| compound | space group | system | theory | remark | result |
|---|---|---|---|---|---|
| S4SnW | Cmmm, no. 65 | - | r2SCAN meta-GGA | doubtful: it includes the strain energy of another functional's geometry | formation energy -0.32 eV per atom |
| α-H2NNa | Fddd, no. 70 | +4.5% uniaxial strain along [001], other dimensions held | DFT (PBE) | doubtful | hole mass (harmonic mean over directions) 2.885 m_e |
| GeO8Si2Sn | Cmm2, no. 35 | -3% biaxial strain in the (001) plane | rigid-ion Morse (force field) | - | energy relative to the unstrained cell 27.75 meV/atom; mean in-plane stress, positive in tension -16.53 GPa |
| TiRuO3 | Cc | - | revTPSS | - | hole mass (harmonic mean over directions) 1.983 m_e |
| La3YV4O16 | C222 | - | PBE+U | - | net magnetic moment 0.00 μB per atom |
| In2SSe | P-6m2, no. 187 | +0.75% biaxial strain in the (0001) plane | PBE+D3(BJ) | - | strain normal to the (0001) plane -0.519 % |
| palladium diarsenide | I4/mmm, no. 139 | -1.2% biaxial strain in the (001) plane | PBE+D3(BJ) | - | density of states within about 0.2 eV of the Fermi level 0.415 states/eV per atom; mean Fermi velocity 7.781 10⁵ m/s; energy relative to the unstrained cell 2.069 meV/atom; mean in-plane stress, positive in tension -1.574 GPa |
| GeO4Sn | Cmmm, no. 65 | +3.6% shear strain between [001] and [010] | DFT (PBEsol) | - | computed band gap 0.93 eV |
| MgGeN2 | P3m1 | - | PET-OMAD-S (machine-learned potential) | - | elastic constant C44 48.57 GPa |
| Y2TaNbO8 | P2 | at 4 GPa | r2SCAN meta-GGA | doubtful: the k-points may have missed a band edge, or a crossing of bands | mean electron effective mass 3.84 electron masses |
| AuCu2 | I4/mmm, no. 139 | -1% uniaxial strain along [110] | PET-MAD-S 1.6 (machine-learned potential) | - | volume 13.5 Å³ per atom |
| GaBAs2 | P-4m2 | on the lattice of AlBAs2 | r2SCAN meta-GGA | - | shear modulus (Hill average) 72.72 GPa; Young's modulus (Hill average) 174.0 GPa; elastic constant C11 203.0 GPa; elastic constant C12 25.53 GPa; elastic constant C13 53.60 GPa |
| BiNaSeTe | P3m1, no. 156 | P3m1 order with 50% unlike pairs | DFT (PBE) | - | energy relative to the P3m1 order with 33% unlike pairs 19.22 meV/atom |
| fluorite zirconium(IV) oxide | - | - | r2SCAN meta-GGA | - | mean electron effective mass 0.85 electron masses |
| Ba2HfNbO6 | P4/mmm, no. 123 | - | SevenNet-0 (machine-learned potential) | - | bulk modulus 155 GPa |
| As2HgK2Zn | P-6m2, no. 187 | - | DFT (PBEsol) | without LO-TO splitting | highest zone-center phonon frequency 194 cm⁻¹ |